Calculated properties

We ran HSE06 ΔSCF on r2SCAN+rVV10 geometries on a Cl atom (in Cl3Ti; bonded to Ti; accepting an H bond from O; one of 3 alike) of the adsorbed product of the step O-H* + TiCl4 → O-TiCl3* + HCl on amorphous Ta2O5 surface at a coverage of 4.7 OH per nm² (adsorption density 0.79 nm⁻²) (remark: its lab check passed, but had no case like this; one small patch, and a learned potential made the glass; the surface is metastable, as it has a lower form; the product may have lower forms) and found that its EB(Cl 2p3/2) (adsorbate-free surface E_vac = 0, calibrated to one experimental line) is 203.22 eV. We ran binary-encounter-Bethe (BEB) theory on G0W0 levels//ωB97X-D3(BJ) on gaseous RuCpEt (name: (cyclopentadienyl)(ethyl)ruthenium) (remark: not checked against measurements) and found that its electron collisional ionisation rate coefficient in a Maxwellian plasma with kT_e = 2 eV is 2.2e-15 m³/s, its electron collisional ionisation rate coefficient in a Maxwellian plasma with kT_e = 3 eV is 1.2e-14 m³/s, its electron collisional ionisation rate coefficient in a Maxwellian plasma with kT_e = 5 eV is 5.4e-14 m³/s and its electron collisional ionisation rate coefficient in a Maxwellian plasma with kT_e = 10 eV is 2.2e-13 m³/s. We ran r2SCAN on Bi substituting for Ta in amorphous Ta50Si20N30 (average over sites) (remark: not checked against measurements; a learned potential made the glass; some hops end in hardly any well; some hops differ from the host atom's; only 2 sites gave a value; sites were chosen for an easy hop of the host's atom) and found that its vacancy-mechanism activation energy referenced to Ta self-diffusion, ΔEm − Eb with Eb positive for attraction is -2.40 eV. When the band of the antisymmetric N-C stretch of CH3 bonded to N (mixed with the rock of CH3 bonded to N; one mode per cell) at the reacting site after the step SiMe3(NMe2) → SiMe3* + NMe2* on bare hexagonal La2O3(0001) (cell area 1.2 nm²) is calculated with PBEsol (remark: such values missed their lab check in r2SCAN+rVV10; the product may have lower forms), the harmonic vibrational wavenumber ν̃ is 1165 cm-1. We ran ωB97M-V/SMD//B3LYP-D4 with no outer waters on the aqueous conversion of [WO2(C2H4NO2)(OH)2]⁻ (distorted octahedral, singlet, ligand bound by 1 O on N and 1 carbonyl O, protonated at amide N) to [WO2(C2H3NO2)(OH)]⁻ (trigonal bipyramidal, singlet, ligand bound by 1 O on N and 1 carbonyl O) (balanced by liquid water; ligand, in any protonation state: acetohydroxamate) (remark: not checked against measurements) and found that its standard-state Gibbs free energy change (25 °C) is 8.5 kJ mol⁻¹. We ran transition-state theory on rev-vdW-DF2//r2SCAN+rVV10 on the etch step NF3(g) → F (on 1 In) + NF2 (on 1 As) (NF3 breaking its N-F bond) on adsorbate-free In0.5Ga0.5As(110) (1.46 nm² surface cell) (remark: not checked against measurements; the alloy is an ordered stand-in) and found that its log10 of the reaction rate per free site in s⁻¹ from the gas phase at 1 Torr and 25 °C is 3.8, its log10 of the reaction rate per free site in s⁻¹ from the gas phase at 1 Torr and 250 °C is 3.3 and its log10 of the reaction rate per free site in s⁻¹ from the gas phase at 1 Torr and 600 °C is 3.3. When a Ga atom (bonded to 4 O; 3.14 Å from the defect) at interstitial H (charge -1; as H on metal; nearest metals Zn at 1.7 Å, Zn at 1.7 Å, Ga at 3.1 Å, Ga at 3.2 Å and Ga at 3.4 Å) in a-GaZnO (Ga:Zn = 1:1) is calculated with LAK on r2SCAN geometries (remark: such values missed their lab check; a learned potential made the glass; usually not the lowest form at this charge), the nuclear quadrupole coupling constant C_Q of ⁷¹Ga is 18.8 MHz. When the N primary knock-on atom (PKA) in boron nitride (BN) (space group F-43m, no. 216) (184-atom cell, T = 0 K, struck atom bound to 4 B atoms, initial momentum tilted about 3° from [-1-1-1] and 3° from the direction of a bonding partner, B atom 1.6 Å forward along the recoil axis at a lateral offset of 0.1 Å) is calculated with r2SCAN molecular dynamics (remark: not checked against measurements; run without spin, though a magnetic state lies lower), the stored energy E_stored of the relaxed displacement damage from a primary knock-on atom of 97.2 eV is 20.23 eV. When the SiH2Cl2 adsorbate on the Si termination of NiSi2(111) with an existing CO adlayer (7.8 CO nm⁻²) (surface cell area 1.15 nm²) is calculated with rev-vdW-DF2 (remark: the surface itself rearranges; the layer rearranges into a lower form than its reference; an adsorbed state may be short-lived; the layer has a lower arrangement that the search missed; the layer is metastable), the d_max(Cl-Si) within the adsorbate is 2.08 Å and the internal Si-H bond length of the adsorbate is 1.48 Å. When the N_O–V_O pair in zirconium(IV) silicate (ZrSiO4) (space group I41/amd, no. 141) (charge 0, spin 1/2, about Cs symmetry, nucleus: Si with 4 O at 1.63 to 1.65 Å, 5.54 Å from the atom with the most spin) is calculated with r2SCAN on HSE06 geometries (remark: this charge is never the stable one; the isotropic part lacks core polarization), the ²⁹Si Fermi contact term is -11.9 MHz and the axial component b of the ²⁹Si hyperfine tensor (A∥ = a + 2b) is -0.50 MHz. When the point defect Zn_i in wolfram (W) (space group Pm-3n, no. 223) is calculated with r2SCAN, the Bader charge on Zn is -0.63 e, the μ(Zn) is 0 Bohr magnetons, the defect relaxation volume is 17.5 Å3 and the closest Zn-W contact is 2.27 Å. When interstitial Mn diffusion in ditungsten nitride (W2N) (space group I41/amd, no. 141) is calculated with r2SCAN (remark: not checked against measurements; the host's order may not be its lowest; the ideal crystal is unstable in this method), the Em (3D) is 1.22 eV and the formation energy of the highest transition state for Mn migration, referenced to bulk Mn is 6.20 eV. When the reduction half-reaction of [Cu(C6H8N3O2)(H2O)4]⁺ in aqueous solution, [Cu(C6H8N3O2)(H2O)4]⁺ + e⁻ → [Cu(C6H8N3O2)(H2O)] + 3 H2O (ligand, in any protonation state: L-histidinate) is calculated with PBE0-D3(BJ)/SMD//B3LYP-D4 with no outer waters and a literature proton hydration energy (remark: the same calculation in ωB97M-V/SMD missed its lab check; the method's mean absolute error on like measurements is 0.38 V), the standard reduction potential vs. SHE is 0.12 V. When gas-phase ligand exchange between TiH2Br2 and BH3 to form TiH3Br and BH2Br is calculated with ωB97X-D3(BJ), the Ti-H bond length in the first product (bond formed by the reaction) is 1.68 Å, the MBO of the newly formed Ti–H bond in product 1 is 0.97, the net atomic charge of Ti in the first product by Hirshfeld partitioning is 0.49 e, the distance between the newly bonded B and Br atoms in the second product is 1.89 Å, the MBO(B–Br) for the new bond in the second product is 1.34 and the B Hirshfeld charge (product 2) is 0.15 e. When interstitial K in alpha-quartz GeO2 (space group P3121) (in the growth that favours it most, with chemical potentials relative to the elements of -2.28 eV for K) is calculated with r2SCAN with HSE06 band edges (remark: a lower state may be missing; not checked against measurements), the formation energy (charge +1, Fermi level at VBM) is -2.22 eV and the energy of defect formation with the Fermi level at the gap centre is 0.52 eV. When a Si atom (bonded to 4 C at 1.84 to 1.93 Å; 2.1 Å from the defect's centre; 1.1 Å into the 4H-SiC from the interface) at interstitial H (charge -1; 1.7 Å into the 4H-SiC from the interface) in a stack of 4H-SiC(1-100)/SiO2 interface structure is calculated with r2SCAN ΔSCF on HSE06 geometries (remark: atoms' shifts narrowly missed their lab check; one small model of the interface; the frozen core made Si's shifts 12% too large in test molecules), the shift in the silicon 2p core-electron binding energy from its mean inside the pristine 4H-SiC is -0.49 eV. We ran DD-r2SCAN + one-dimensional multiphonon theory with HSE06 coupling on the Sn_Zn–H_i pair in zinc monoxide (ZnO) (net spin moment: 1 μB for charge +2, 0 μB for charge +1) (remark: one charge is never the lowest (negative U); the pair isn't bound at some charges; such values missed their lab check badly, and real capture can be far faster) and found that its direct multiphonon hole capture cross-section at 300 K, charge state +1 is 6.9e-19 cm². We ran r2SCAN ΔSCF on r2SCAN+rVV10 geometries on a surface O atom (bonded to 3 Al, and to Ti of the adsorbate; 0.1 Å below the adsorbate-free surface's top heavy atom; O-Al 1.83 to 2.07 Å, O-adsorbate Ti 1.97 Å; one of 2 alike) beside intact adsorbed TiBr4 on bare α-Al2O3(0001) (coverage 0.73 per nm²) (remark: its lab check passed, but had no case like this; partly dissociated, with a bond stretched by over 18%) and found that its EB(O 1s) (adsorbate-free surface E_vac = 0, calibrated to one experimental line) is 536.32 eV, its O 1s binding energy shift relative to the substrate peak is 0.98 eV, its O 1s XPS shift due to initial-state effects, measured from the substrate's own peak is 1.43 eV and its O 1s core-level shift from the substrate line (final-state part only) is -0.45 eV. We ran rev-vdW-DF2 on Al(CH3)2Cl adsorbed on Al-terminated RuAl(100) precovered with 2.5 (EtCp) per nm² (surface cell area 1.61 nm²) (remark: this method missed its lab check on clean surfaces; the search may have missed a lower arrangement of the layer; the clean surface's cell may differ in width) and found that its ΔΔE_ads vs. clean surface (positive = weaker binding) is 0.94 eV. When the band of the antisymmetric Hf-O stretch of OH bonded to two Hf (mixed with the bend of OH bonded to two Hf; symmetric Hf-O stretch of OH bonded to two Hf; 2 modes per cell) at the reacting site after the step O-H* + O-HfCl3* → (O)2HfCl2* + HCl (earlier: HfCl4 binds at O-H and loses Cl as HCl) on amorphous HfO2 with 6.7 OH per nm² (1.2 nm² cell) is calculated with rev-vdW-DF2 (remark: not checked against measurements; one small patch, and a learned potential made the glass; the product may have lower forms; less sure, as it couples to atoms that were held), the infrared intensity I⊥ (per cell, field perpendicular to the surface plane) is 13 km/mol. We ran optB88-vdW//rev-vdW-DF2 on SiHCl3* → SiHCl2* + Cl* on I-precovered, Si-terminated tetragonal MoSi2(112) (5.6 I/nm²) (surface cell area 1.24 nm²) (remark: not checked against measurements; the surface itself rearranges; the layer rearranges into a higher form than its reference, and a lower one may exist; the search may have missed a lower arrangement of the layer) and found that its ΔE_rxn (species adsorbed separately) is 0.55 eV. When the Ca_Al–Hf_Al pair in aluminium nitride (AlN) (charge +1, spin 1/2, about C1 symmetry, nucleus: Hf with 4 N at 1.98 to 2.05 Å, part of the defect, 4.74 Å from the atom with the most spin) is calculated with r2SCAN on HSE06 geometries (remark: the isotropic part lacks core polarization), the ¹⁷⁷Hf Fermi contact hyperfine interaction is -0.01 MHz and the dipolar ¹⁷⁷Hf hyperfine coupling constant T (A∥ = a_iso + 2T) is 0.03 MHz. When H2O* dissociation to OH* and H* on the Rh(211) surface with 1.7 preadsorbed EtCp ligands per nm² (surface cell area 1.78 nm²) is calculated with harmonic transition-state theory on r2SCAN+rVV10//rev-vdW-DF2 (remark: the same calculation in rev-vdW-DF2 missed its lab check on clean surfaces' barriers; any barrier to entering the layer is left out; the slab's lower magnetic state isn't used), the log10 of the reactive sticking coefficient at 300 °C, neglecting site blocking by the layer is -1.2. When Zn randomly substituted for Si in nickel monosilicide (NiSi) (space group Pnma, no. 62) (3.1 defects per 100 lattice sites, i.e. 6% of the Si sublattice) is calculated with r2SCAN on PBEsol geometries, the DOS at EF is 0.24 states/(eV atom).